{"formula": "zinc-blende aluminum phosphide", "case": "under biaxial strain of -0.8% in the (001) plane", "xc": "PBE", "remark": "without LO-TO splitting", "top zone-centre optical mode [cm^-1]": 433, "experimental value": "unstrained AlP (zincblende, F-43m): zone-centre TO phonon = 54.5 meV"}
{"formula": "ordered Sn0.5Ge0.5O2", "sg": "Cmmm", "xc": "PBEsol", "remark": "without LO-TO splitting", "top zone-centre optical mode [cm^-1]": 774}
{"formula": "FeAsCl", "sg": "Pmn21", "xc": "PBEsol", "remark": "without LO-TO splitting", "top zone-centre optical mode [cm^-1]": 377}
{"formula": "MgZnO2", "sg": "Pm", "case": "+0.75% shear strain between [001] and [010]", "xc": "PBEsol", "remark": "without LO-TO splitting", "top zone-centre optical mode [cm^-1]": 595}